Calculated properties

r²SCAN run on YbHg2 (P6/mmm), (11-20) surface, 9.7 Å film finished: mean nearest-neighbour (NN) spacing = 2.999 Å, distance between the top and bottom atomic planes of the slab = 7.842 Å, shortest interatomic distance = 2.806 Å
r²SCAN run on orthorhombic Zn₂Ni₃La (Cmcm, #63), (110) surface, 18.4 Å slab finished: mean nearest-neighbour (NN) spacing = 2.489 Å, distance between the top and bottom atomic planes of the slab = 17.70 Å, shortest interatomic distance = 2.270 Å